Calculations on RuCoPtSi6 (space group I4mm) with PET-OMat-S (machine-learned potential) yield a bulk modulus of 156 GPa.
Calculations on rock-salt InP (space group Fm-3m) with GGA-PBEsol yield a bulk modulus of 86 GPa. As measured, it has a bulk modulus of 130 GPa (NaCl, high-pressure phase, extrapolated to zero pressure, ADXD).
With SevenNet-l3i5 (machine-learned potential), we obtain for ScCu2GaO4 (space group P-3m1) a bulk modulus of 145 GPa.
Calculations on In2GaAlAs4 (space group P-4m2) with GGA-PBE yield a bulk modulus of 55 GPa.
Calculations on InAlGa2As2Bi2 (space group Pm) with MACE-MPA-0 (machine-learned potential) yield a bulk modulus of 44 GPa.
Calculations on ZrGe2Si3N8 (space group C2) with SevenNet-0 (machine-learned potential) yield a bulk modulus of 163 GPa.
Calculations on Hf3Si3N8 (space group P-6) with PET-OMAD-S+D3(BJ) (machine-learned potential) yield a bulk modulus of 137 GPa.
With PBE+D3(BJ), we obtain for Ge2S3Se (space group P3m1) (remark: doubtful: the cell is unstable against strain in DFT) a bulk modulus of 41 GPa.
Calculations on Ce2S2Te (space group P-3m1) with SevenNet-0 (machine-learned potential) yield a bulk modulus of 49 GPa.
With SevenNet-l3i5 (machine-learned potential), we obtain for KLaHf2Se6 (space group P4/mmm) a bulk modulus of 64 GPa.
With PET-OMAD-S (machine-learned potential), we obtain for InGaB2N4 (space group R3m) a bulk modulus of 214 GPa.
With GGA-PBE, we obtain for cassiterite (SnO2) a bulk modulus of 152 GPa. Experiment gives it a bulk modulus of 205 GPa.
Calculations on GaInAsSb (space group P3m1) with GGA-PBE yield a bulk modulus of 46 GPa.
With PET-OMAD-S (machine-learned potential), we obtain for WMo5N6 (space group P-3m1) a bulk modulus of 349 GPa.
With MACE-MPA-0 (machine-learned potential), we obtain for Ni2PI (space group P3m1) (remark: doubtful: it relaxed to a cell whose proportions differ from the given one's by over 8%) a bulk modulus of 24 GPa.
Calculations on Ga2PSb (space group P-4m2) with r²SCAN yield a bulk modulus of 68 GPa.
With GGA-PBEsol, we obtain for MgLi (space group Pm-3m) (on the lattice of MgAg) a bulk modulus of 40 GPa.
With SevenNet-0 (machine-learned potential), we obtain for CrNbS2O10 (space group P4) a bulk modulus of 40 GPa.
With PET-MAD-S 1.6 (machine-learned potential), we obtain for Al3PAs2 (space group P3m1) a bulk modulus of 71 GPa.
With SevenNet-l3i5 (machine-learned potential), we obtain for HfMo2N3 (space group P6_3/mmc) a bulk modulus of 184 GPa.
With MACE-MPA-0 (machine-learned potential), we obtain for HgFeAl4Se8 (space group F-43m) a bulk modulus of 64 GPa.
With GGA-PBE, we obtain for Hg2TeS (space group R-3m) a bulk modulus of 55 GPa.
Calculations on SrMg (space group Pm-3m) (on the lattice of SrHg) with SevenNet-l3i5 (machine-learned potential) yield a bulk modulus of 32 GPa.
With GFN1-xTB (tight binding), we obtain for LiAg7 (space group Fm-3m) a bulk modulus of 94 GPa.